DFT results

1. Mg2NbPd8 in C2/m: r2SCAN dNN(Mg–Pd) 2.67 Å, dNN(Nb–Pd) 2.72 Å, dNN(Pd–Pd) 2.74 Å